Compound & Functional & Formation energy of a 5 nm nanoparticle from MLIP-relaxed slabs (no DFT relaxation) [eV atom⁻¹] \\
\hline
stannite-type Cu2HgSnTe4 & r2SCAN+rVV10, with faces that a learned potential relaxed and DFT didn't & -0.056 \\